We ran r2SCAN ΔSCF on r2SCAN+rVV10 geometries on an S atom (in C6H5S; bonded to C, and to 2 Ru of the surface) of reacted PhSH (split into C6H5S (on Ru) and H (on Ru)) on clean Ru(0001) (coverage 0.99 per nm²) (remark: not checked against measurements; other products may be lower) and found that its core-level S 2p3/2 binding-energy shift (relative to S bonded to H and C in gaseous PhSH, after adding the adsorbate-free surface's work function) is -1.96 eV, its initial-state part of the S 2p3/2 shift (relative to S bonded to H and C in gaseous PhSH, after adding the adsorbate-free surface's work function) is 1.41 eV and its final-state (screening) part of the S 2p3/2 shift (relative to S bonded to H and C in gaseous PhSH, after adding the adsorbate-free surface's work function) is -3.37 eV.